Computed values

1. isolated system of one neutral argon atom and one neutral rhodium atom, for the lowest-energy unrestricted determinant found: scalar-relativistic r2SCAN S² expectation value at an internuclear distance of 2 Å 0.77, S² expectation value at an internuclear distance of 2.2 Å 0.88, S² expectation value at an internuclear distance of 2.4 Å 1.16, S² expectation value at an internuclear distance of 2.6 Å 3.75, S² expectation value at an internuclear distance of 2.8 Å 3.75, S² expectation value at an internuclear distance of 3 Å 3.75
2. C in place of one Sc atom 4.8 Å below the Sc-terminated ScSi(010) surface, axes c < a < b, C relaxes off the site: BEEF-vdW on rescaled rev-vdW-DF2 geometries (remark: the same calculation in rev-vdW-DF2 missed its lab check on pure metals; run without spin, though it may be magnetic; metastable, as the impurity lies lower away from the site) substitution energy of C for Sc (C referenced to gas-phase CH₄ minus 2 H₂, Sc to solid Sc) 6.06 eV
3. reaction TiCpCl2* → TiCpCl* + Cl* on N/Ti-terminated TiN(100): rev-vdW-DF2 (remark: this method puts whole depositions too far uphill) reaction energy with each species adsorbed separately 0.60 eV
4. a-InGaZnO (In:Ga:Zn = 4:1:1), In atom (bonded to 6 O; 3.99 Å from the defect) at an O vacancy holding two H (charge 0; as two H on metals; the missing O was bonded to 3 In and 1 Zn; nearest metals In at 2.1 Å, In at 2.1 Å, In at 2.1 Å, In at 3.3 Å and In at 3.8 Å): DFT-r2SCAN (remark: not checked against measurements; a learned potential made the glass; includes a lasting rearrangement of the glass; with the core hole its sign may differ) In 1s binding energy shift in the initial-state approximation, relative to the In mean in the pristine film -0.36 eV, initial-state In 1s core-level binding energy shift relative to the same atom in the defect-free structure -0.09 eV
5. the gas-phase dissociative ionization e⁻ + GaHBr2 → GaHBr + Br⁺ + 2 e⁻: r2SCAN-D4//ωB97X-D3(BJ) (remark: not checked against measurements) thermodynamic threshold (T = 0 K) 15.52 eV
6. wurtzite AlN with 33.3% La on the cation sublattice, (0001) growth plane, +2% biaxial strain, disorder represented by a single quasi-random Al₃₂La₁₆N₄₈ supercell: r2SCAN+rVV10 effective coordination number of Al 3.9, mean bond distance of Al to its bonded neighbours 1.942 Å, effective coordination number of La 4.1, mean bond distance of La to its bonded neighbours 2.388 Å, effective coordination number of N 3.0, mean bond distance of N to its bonded neighbours 1.968 Å
7. single Mo atom on freestanding 1H-phase WSe₂ monolayer with both Se atoms removed from each of two neighbouring columns, at the energy maximum along the penetration reaction coordinate: r2SCAN+rVV10 distance of the atom from the monolayer mid-plane 0.57 Å, Bader charge on the Mo atom 0.27 e, Hirshfeld spin moment of Mo 0.00 μ_B, total magnetisation 0 μ_B, shortest Mo-W distance 2.35 Å, shortest Mo-Se distance 2.69 Å
8. entrance-channel complex of the gas-phase MoO₂Br₂ + C₆H₅OH → MoO₂(OC₆H₅)Br + HBr reaction, singlet; second reactant: a molecular model of a phenolic hydroxyl; surface modeled: an oxidised carbon mask, or a resist: r2SCAN-D4//ωB97X-D3(BJ) (remark: not checked against measurements) relative enthalpy ΔH at 298 K (isolated reactants taken as zero) -26.4 kJ mol⁻¹
9. amorphous SiBCN with 8% H (modelled as Si28B24N54C8H10), one Ne atom, at one cell's bottleneck, in a ring of 8 Si, 3 B and 11 N atoms, centred 1.97 Å from the nearest atom of the undisturbed glass, closest contact Ne to H 2.06 Å: transition-state theory on r2SCAN+rVV10 (remark: not checked against measurements; the glass is a bond-switching model; uncertain by an order of magnitude or more; a real film may be far more permeable) common logarithm of that cell's permeation coefficient in mol/(m s Pa) for a dilute gas at 25 °C -20.3, common logarithm of that cell's permeation coefficient in mol/(m s Pa) for a dilute gas at 200 °C -17.9, common logarithm of that cell's permeation coefficient in mol/(m s Pa) for a dilute gas at 400 °C -16.6
10. dried a-SiO₂ with strained, exposed Si atoms and 1.4 free OH groups per nm², F atom (bonded to Si of the surface) of reacted XeF2 (split into FXe (on O) and F (on Si)), adsorption density 0.69 nm⁻²: PBEsol ΔSCF on r2SCAN+rVV10 geometries (remark: its lab check passed, but had no case like this; one small patch, and a learned potential made the glass; the surface is metastable, as it has a lower form; other products may be lower) F 1s XPS binding energy referred to the vacuum level of the surface before adsorption and calibrated to a single measured peak 692.74 eV
11. pristine Cu(100), C atom (in C3H9Si; bonded to 3 H and Si; one of 3 alike) of the adsorbed product of the step SiMe3(NMe2) → SiMe3* + NMe2*, adsorption density 0.99 nm⁻²: r2SCAN ΔSCF on r2SCAN+rVV10 geometries (remark: its lab check passed, but had no case like this; the product may have lower forms) carbon 1s electron binding energy below the Fermi level after calibration against a single experimental peak 283.77 eV
12. sinoite (Si₂ON₂), sulfur at the nitrogen position: DFT-r2SCAN nearest-neighbour distance dNN of S (neighbour: Si), charge -1 2.06 Å, S dopant offset from the lattice site at q = -1 2.00 Å, nearest-neighbour distance dNN of S (neighbour: Si), charge -2 2.23 Å, S dopant offset from the lattice site at q = -2 1.80 Å, nearest-neighbour distance dNN of S (neighbour: Si), charge -3 2.26 Å, S dopant offset from the lattice site at q = -3 2.11 Å
13. amorphous InGaZnO4 of low density (5.24 g/cm³), In atom (bonded to 5 O at 2.05 to 2.29 Å), defect-free, quenched sample 2: LAK on r2SCAN geometries (remark: such values missed their lab check, which had only other elements; a learned potential made the glass) ¹¹⁵In NMR quadrupolar coupling parameter C_Q -186 MHz
14. the reaction Ru(CO)4* → Ru(CO)3* + CO* on Al-terminated RuAl(100) precovered with 3.7 C2H5 per nm², 1.07 nm² cell: optB88-vdW//rev-vdW-DF2 (remark: the same calculation in rev-vdW-DF2 missed its lab check on clean surfaces' barriers; the layer rearranges into a higher form than its reference, and a lower one may exist) transition-state energy relative to the gas-phase reactant -2.21 eV, ETS(covered) − ETS(clean), both relative to the gas phase 0.87 eV
15. surface-hydroxylated m-ZrO₂(-111) (4.5 OH_br/nm²), C atom (in C6H18N3O3Zr; bonded to 3 H and N; one of 5 alike) of the adsorbed product of the step O-Zr(NMe2)3* + O3 → O-Zr(NMe2)2(NMeCH2-OOOH)* (earlier: Zr(NMe2)4 binds at O-H and loses NMe2 as HNMe2), adsorption density 0.75 nm⁻²: HSE06 ΔSCF on r2SCAN+rVV10 geometries (remark: its lab check passed, but had no case like this; the product may have lower forms) C 1s XPS binding energy referred to the vacuum level of the surface before adsorption and calibrated to a single measured peak 290.49 eV
16. 4H-SiC (space group #186), scandium at the silicon position, at a cubic (k) Si lattice site, total spin moment 1 μB in the 0 charge state and 0 μB in the -1 charge state: DD-r2SCAN (0/−) CTL above the VBM 0.64 eV, (0/−) CTL below the CBM 2.87 eV [expt.: SiC (6H, P63mc): defect level above the valence band 0.24 eV (for Sc, acceptor), defect level above the valence band 0.24 eV (for Sc, acceptor, thermal ionisation)]
17. the gas-phase dissociative electron attachment e⁻ + toluene → C7H7 (SMILES Cc1[c]cccc1) + H⁻: ωB97M-V//ωB97X-D3(BJ) (remark: not checked against measurements) thermodynamic threshold (T = 0 K) 4.06 eV
18. isolated system of one neutral rubidium atom and one neutral ruthenium atom, lowest-energy electronic solution found, classical scattering integral over the repulsive part of the pair potential, energy as ECM: scalar-relativistic r2SCAN (remark: not checked against measurements) MTCS at 100 eV 4.67 Å², MTCS at 300 eV 3.02 Å², MTCS at 1000 eV 1.68 Å², MTCS at 3000 eV 0.873 Å²
19. TaC (space group #225), boron atoms randomly occupying carbon lattice sites, 12.0 defects per 100 lattice sites, i.e. 24% of the C sublattice: DFT-PBEsol minimum B–B nearest-neighbor distance 3.15 Å, minimum interatomic distance r_min for B-C pairs 3.14 Å, minimum interatomic distance r_min for B-Ta pairs 2.23 Å, minimum C–C nearest-neighbor distance 3.13 Å, minimum interatomic distance r_min for C-Ta pairs 2.21 Å, minimum Ta–Ta nearest-neighbor distance 3.11 Å
20. bare Mo(110) surface, reaction tBuCOOH → C5H9O* + O* + H* (in which further bonds part too; tBuCOOH = pivalic acid), in-plane cell area 1.12 nm²: r2SCAN+rVV10 (remark: not checked against measurements; other bonds change too) ΔE_rxn (separated reactants → adsorbed products) -4.71 eV
21. adsorbate-free monoclinic HfO₂(-111) surface, ordered monolayer of the carboxylic acid C19H38O2 (R-COOH → RCOO* + H*, R = octadecyl, H* on a surface anion): optB88-vdW on rev-vdW-DF2 geometries (remark: not checked against measurements; a small difference, which magnifies errors) differential reaction energy per molecule from 2.29 to 4.58 molecules/nm² (negative = favorable) -3.9 eV
22. Ru(0001) with one fcc-bound H atom per top-layer Ru atom, C atom (in C7H20NSi, which has no bond to the surface; bonded to 3 H and C; one of 2 alike) of reacted SiMe3(NEt2) (turned into C7H20NSi (with H from the slab, with no bond to the surface)), adsorption density 0.99 nm⁻²: PBEsol ΔSCF on r2SCAN+rVV10 geometries (remark: its lab check passed, but had no case like this; other products may be lower; the hole is probably overscreened in this small cell; a charge-transfer final state, so the main line may lie higher) carbon 1s electron binding energy below the Fermi level after calibration against a single experimental peak 286.12 eV
23. Sb-substituted Pbca Hf₀.₅Zr₀.₅O₂ (antipolar orthorhombic), Sb/(all cations) = 6.25%, compensating O vacancy site fraction = 1.56%, fully relaxed, single Hf₁₅Zr₁₅Sb₂O₆₃ SQS: DFT (LDA) (remark: not checked against measurements) shortest edge length of the pseudo-cubic unit cell 4.977 Å, bpc (apc ≤ bpc ≤ cpc) 5.040 Å, longest pseudocubic axis 5.213 Å
24. Si(100)-(2×1) with two H per dimer, one on each dimer atom, bis(ethylcyclopentadienyl)ruthenium adsorbed on a full inhibitor layer of butylphosphonic acid (bound by BuPO3H2 + H* → PC4H10O3* + H2; 5.1 per nm²), less one molecule per cell,, 1.18 nm² surface unit cell, gas-phase pressure of 10 Pa: transition-state theory on rev-vdW-DF2//r2SCAN+rVV10 (remark: not checked against measurements; with estimated vibrations) lg θeq for molecular adsorption at 250 °C, with no reactions considered -8.7